First-principles data

La-substituted GaN in the layered hexagonal phase, kept flat, with La at 16.7% cation-site occupancy, epitaxial constraint: wurtzite-phase (0001), biaxial strain -3%, single quasirandom configuration, Ga₄₀La₈N₄₈ by r2SCAN+rVV10 => effective coordination number of Ga 3.3, average length of bonds to Ga 1.897 angstrom, effective coordination number of La 4.0, average length of bonds to La 2.393 angstrom, effective coordination number of N 2.8, average length of bonds to N 1.904 angstrom
wurtzite GaN with Lu on 41.7% of the cation sites, stress-free, one quasi-random Ga28Lu20N48 cell by r2SCAN+rVV10 => effective coordination number of Ga 3.9, average length of bonds to Ga 1.976 angstrom, effective coordination number of Lu 4.0, average length of bonds to Lu 2.170 angstrom, effective coordination number of N 3.7, average length of bonds to N 2.034 angstrom
nonpolar layered hexagonal GaN with its layers held flat and beryllium substituting for 4.17% of the cations and oxygen for 4.17% of the anions, stress-free, Ga₄₆Be₂N₄₆O₂ SQS supercell, one configuration by r2SCAN+rVV10 => effective coordination number of Ga 3.5, average length of bonds to Ga 1.929 angstrom, effective coordination number of Be 3.0, average length of bonds to Be 1.711 angstrom, effective coordination number of N 3.4, average length of bonds to N 1.917 angstrom
Hf-doped wurtzite GaN with Hf on 6.25% of cation sites and charge-compensating vacancies on 2.08% of cation sites, stress-free, Ga₄₄Hf₃N₄₈ SQS supercell, one configuration by r2SCAN+rVV10 => effective coordination number of Ga 4.0, average length of bonds to Ga 1.946 angstrom, effective coordination number of Hf 4.2, average length of bonds to Hf 2.055 angstrom, effective coordination number of N 3.9, average length of bonds to N 1.951 angstrom
wurtzite GaN co-doped with Be (8.33% of cation sites) and Sn (8.33% of cation sites), stress-free, Ga₄₀Be₄Sn₄N₄₈ SQS supercell, one configuration by r2SCAN+rVV10 => effective coordination number of Ga 4.0, average length of bonds to Ga 1.946 angstrom, effective coordination number of Be 4.0, average length of bonds to Be 1.824 angstrom, effective coordination number of Sn 4.0, average length of bonds to Sn 2.040 angstrom
Y-substituted GaN in the layered hexagonal phase, kept flat, with Y at 33.3% cation-site occupancy, epitaxial constraint: wurtzite-phase (0001), biaxial strain -3%, single quasirandom configuration, Ga₃₂Y₁₆N₄₈ by r2SCAN+rVV10 => effective coordination number of Ga 3.2, average length of bonds to Ga 1.873 angstrom, effective coordination number of Y 4.1, average length of bonds to Y 2.227 angstrom, effective coordination number of N 2.8, average length of bonds to N 1.921 angstrom
w-Ga₀.₇₅Sc₀.₂₅N:La with La at 12.5% of cation sites, stress-free, Ga₃₀Sc₁₂La₆N₄₈ SQS supercell, one configuration by r2SCAN+rVV10 => effective coordination number of Ga 3.9, average length of bonds to Ga 1.970 angstrom, effective coordination number of La 4.2, average length of bonds to La 2.352 angstrom, effective coordination number of Sc 3.9, average length of bonds to Sc 2.097 angstrom
GaN:Ti with compensating cation vacancies, layered hexagonal with the layers fixed flat, cation-site fractions 18.8% Ti and 6.25% vacant, stress-free, Ga₃₆Ti₉N₄₈ SQS supercell, one configuration by r2SCAN+rVV10 => effective coordination number of Ga 3.9, average length of bonds to Ga 1.963 angstrom, effective coordination number of Ti 4.1, average length of bonds to Ti 1.952 angstrom, effective coordination number of N 3.7, average length of bonds to N 1.961 angstrom